Computed values

With transition-state theory on optB88-vdW//r²SCAN+rVV10 (no better than guessing on published processes), we obtain for the initial uptake of tetrakis(dimethylamido)zirconium with no inhibitor on bare Cu(111) vs. methylated amorphous SiO2 standing in for SiOCH, σ(Si-CH3) = 2.8 nm⁻², σ(OH) = 1.4 nm⁻² (precursor partial pressure 10 Pa) (remark: r2SCAN+rVV10 missed its lab check on sticking probabilities; first steps on ideal surfaces, not a film's selectivity; one patch of a glass that a learned potential made; the slab may have a lower form; this approach missed its lab check on selectivity; uptake on Cu(111) may be too high; uptake on SiOCH may be too high) a log10 of the uptake rate on Cu(111) over that on SiOCH (150 °C) of 0.0, a log10 of the uptake rate on Cu(111) over that on SiOCH (250 °C) of -0.1 and a log10 of the uptake rate on Cu(111) over that on SiOCH (350 °C) of -0.9.